{"formula": "AgCrHfS4", "sg": "P2/m", "xc": "PBEsol", "magnetic moment per atom [Bohr magnetons per atom]": 0.4}
{"formula": "hexagonal Cs2Se", "sg": "No. 194", "case": "pressure: 1 GPa", "xc": "LDA", "cell volume per atom [A^3/atom]": 36}
{"formula": "trigonal TiO2", "sg": "No. 154", "case": "+2.4% biaxial strain parallel to (0001)", "xc": "r2SCAN", "remark": "doubtful", "reciprocal of the direction-averaged inverse hole effective mass [m_e]": 1.598, "measured": "unstrained TiO2 (anatase, I41/amd): hole mass 0.8 m_e"}
{"formula": "rhombohedral Al2Sc2YN5", "sg": "No. 160", "xc": "HSEsol", "calculated electronic band gap [eV]": 1.3}
{"formula": "rhombohedral V3Na2SeO8", "sg": "No. 166", "xc": "r2SCAN", "magnetic moment per atom [Bohr magnetons per atom]": 0.4}
{"formula": "trigonal Ti2HfCN2", "sg": "No. 156", "xc": "PET-OMat-S (machine-learned potential)", "min. optical phonon freq. at Γ (imag. as negative) [cm^-1]": 132.1}
{"formula": "hexagonal BiGaIr2", "sg": "No. 187", "xc": "PBE", "density [g/cm^3]": 14.20, "average nearest-neighbor distance [Å]": 2.644, "lattice parameter along the a axis [Å]": 3.990, "c lattice constant [Å]": 5.622, "mean distance between the bismuth site and the 6 closest atoms [Å]": 2.758}
{"formula": "tetragonal ordered Cd0.5Hg0.5Te", "sg": "No. 115", "case": "pressure: 1 GPa", "xc": "PBEsol", "remark": "without LO-TO splitting", "highest Γ-point phonon frequency [cm^-1]": 154}